Computed values

tetragonal Sc2ZnAl (P4/mmm) | GGA-PBEsol | formation energy -0.44 eV per atom
monoclinic Tl2SrPb2Se4 (C2/m) | r²SCAN | formation energy -0.87 eV per atom
triclinic Hg2PI2 (P-1) | rVV10 | formation energy -0.34 eV per atom
rhombohedral LaCo2Ga (R-3m) | HSE | formation energy -0.32 eV per atom